First-principles data

We ran LDA (VWN) on Nb (space group Fd-3m) and found that its density of electronic states g(E) within roughly 0.4 eV on either side of the Fermi level is 1.072 states/eV per atom. We ran mTASK on a sheet of In2S3 (space group Cm) (1 layer) (remark: doubtful) and found that its valence band maximum below the vacuum level is 7.00 eV. We ran HSE06 on a neutral vacant magnesium site (VMg) (site 3 of 3) in Sc4Mg5Ca (space group No. 123) (40-atom cell, from the pure elements) (remark: doubtful: it includes the strain energy of another functional's geometry) and found that its E_f is 1.87 eV. We ran PBEsol on Ga3Co4Hf2 (space group No. 12) and found that its density of electronic states g(E) within roughly 0.2 eV on either side of the Fermi level is 0.499 states/eV per atom, its spin polarization near the Fermi level is 43.28 % and its largest local magnetic moment (spin contribution) is 0.478 Bohr magnetons. We ran LDA on a neutral vacant sulfur site (VS) in In2STe2 (space group No. 8) (35-atom cell, from the pure elements) (remark: doubtful: it includes the strain energy of another functional's geometry) and found that its E_f is 1.43 eV. We ran r2SCAN on Si11C3 (space group No. 8) and found that its length of lattice vector a is 6.076 Å, its cell length b is 3.508 Å and its lattice parameter c is 20.98 Å. We ran vdW-DF-cx on neutral antisite indium on the gallium sublattice (InGa) (site 1 of 2) in GaIn2Se2S (space group No. 156) (36-atom cell, from the pure elements) (remark: doubtful: it includes the strain energy of another functional's geometry) and found that its E_f is 0.14 eV. When the (11-20) surface of HfTaB4 (space group P6/mmm) (4.7 Å film) is calculated with r2SCAN+SOC, the vacuum work function is 4.73 eV.